{"compound": "Lu2CAt2", "space_group": "P-3m1, No. 164", "system": "at 300 K", "method": "r2SCAN+rVV10", "phonon frequency below which 50% of the heat is carried [cm⁻¹]": 39, "phonon frequency below which 90% of the heat is carried [cm⁻¹]": 102}
{"compound": "Zn4OS3", "space_group": "P-43m, No. 215", "method": "DFT (r2SCAN)", "ΔEf [eV atom⁻¹]": -1.07}
{"compound": "YAgSe2", "space_group": "P-421m", "method": "r2SCAN + SOC", "intrinsic a-axis conductivity normalised by the relaxation time τ at 900 K [×10¹⁸ per Ω m s]": 0.00071, "conductivity-to-relaxation-time ratio (undoped, c direction, 900 K) [×10¹⁸ per Ω m s]": 0.0010}
{"compound": "Ti2Ni2InSb", "space_group": "I-42d, No. 122", "method": "DFT (r2SCAN)", "highest longitudinal piezoelectric constant e [C/m²]": 0.87, "highest longitudinal piezoelectric charge constant d [pC/N]": 6.2, "highest piezoelectric d constant for shear deformation [pC/N]": 11.0, "unsigned hydrostatic piezo coefficient dh [pC/N]": 0.0, "max. longitudinal piezo voltage constant g [mV m/N]": 22.5, "largest squared electromechanical coupling coefficient for thickness vibration [%]": 1.2}